DFT results

Compound  System  Method  Remark  Change in electron Schottky barrier height on polarization reversal (P away from minus toward the electrode) [eV]
a shorted capacitor of wurtzite Al0.67Sc0.33N (0001) between Ru(0001) electrodes  8 cation planes thick, ordered alloy with zigzag chains of the rarer cation, hcp Ru strained to fit the film, abrupt single-domain model  TASK on r2SCAN+rVV10 geometries  the same calculation in r2SCAN+rVV10 missed its lab check; includes any change in the interface's bonding  -0.30
wurtzite Al0.67Sc0.33N(0001) film sandwiched between two Ir(111) electrodes under short-circuit boundary conditions  single-domain ordered-alloy slab with 8 cation planes, minority cations forming zigzag chains, fcc iridium strained to fit the slab, atomically abrupt interfaces  PBEsol on r2SCAN+rVV10 geometries  the same calculation in r2SCAN+rVV10 missed its lab check; includes any change in the interface's bonding  -0.42
a shorted capacitor of tetragonal (P4mm) KNbO3 (001) between Pd(001) electrodes  17 cation planes thick, ending in KO, fcc Pd strained to fit the film, abrupt single-domain model  PBEsol with a finer k-mesh on r2SCAN+rVV10 geometries  the same calculation in r2SCAN+rVV10 missed its lab check; includes any change in the interface's bonding  0.71
short-circuited HfN(111)/Pca2_1-ZrO2(001)/HfN(111) heterostructure with each electrode terminated by its Hf plane  thickness: 8 cation planes, electrodes: HfN (B1) strained to the film, model: abrupt single-domain, P reference: cubic fluorite  LDA on r2SCAN+rVV10 geometries  the same calculation in r2SCAN+rVV10 missed its lab check; a band edge is near the Fermi level in r2SCAN+rVV10, so carriers may spill into the film; includes any change in the interface's bonding  0.56